| Formula | Space group | Theory | Calculated energy gap [eV] |
|---|---|---|---|
| Mg$_2$SnZnO$_4$ | P2/m, #10 | M06-SX | 1.46 |